[PBE] orthorhombic Nb₂SbO₇F (Amm2) (remark: doubtful: the cell and its end members may not have kept one structure): ΔH_mix relative to Sb₃O₇F (Cmmm) and Nb₃O₇F (Cmmm) = 24.16 meV/atom
[PBE] orthorhombic NbSb₂O₇F (Cmmm) (remark: doubtful: the cell and its end members may not have kept one structure): ΔH_mix relative to Sb₃O₇F (Cmmm) and Nb₃O₇F (Cmmm) = 66.67 meV/atom